crystal; symmetry; system; theory; result
Hf3TiO8; Immm; -; DFT-PBEsol; "lowest optical phonon frequency at Γ (imaginary shown as negative) 52.31 1/cm; average ε∞ 5.475; long-wavelength refractive index n∞ averaged over polarisation directions 2.340"
NbTiCN; R3m; -; PET-OMat-S (machine-learned potential); lowest optical phonon frequency at Γ (imaginary shown as negative) 156.2 1/cm
Hf₂NbV₅S₁₂; P1; (001) in-plane biaxial strain of +3.6%; DFT-r2SCAN; lowest optical phonon frequency at Γ (imaginary shown as negative) 63.35 1/cm
Zr₅TaAu₂; P4̄m2; -; DFT-r2SCAN; lowest optical phonon frequency at Γ (imaginary shown as negative) 88.53 1/cm
Ag₄S₃O₃; P1; (100) in-plane biaxial strain of +1%; DFT-PBEsol; lowest optical phonon frequency at Γ (imaginary shown as negative) 73.33 1/cm
SrGaAs; P3m1; -; PET-OMat-S+D3(BJ) (machine-learned potential); lowest optical phonon frequency at Γ (imaginary shown as negative) 126.4 1/cm
MgScAgNi; F-43m; -; PET-OMat-S (machine-learned potential); lowest optical phonon frequency at Γ (imaginary shown as negative) 84.26 1/cm
MgPt2In; Fm-3m; -; DFT-PBEsol; lowest optical phonon frequency at Γ (imaginary shown as negative) 81.18 1/cm
Nb₄Rh₄Ga₂BiSb; I4̄; -; DFT-HSE06; lowest optical phonon frequency at Γ (imaginary shown as negative) 97.44 1/cm
Cd3HgS2Se2; R3m; +2.25% shear strain between [0001] and [11-20]; PET-OMat-S (machine-learned potential); lowest optical phonon frequency at Γ (imaginary shown as negative) 22.70 1/cm
Sn₂Ge₇Si₃; P3m1; +1.5% shear, axes [11̄00] and [112̄0]; DFT-r2SCAN; lowest optical phonon frequency at Γ (imaginary shown as negative) 38.28 1/cm
As₂SSe₂; R3̄m; (0001) in-plane biaxial strain of +1.5%; rVV10; lowest optical phonon frequency at Γ (imaginary shown as negative) -37.57 1/cm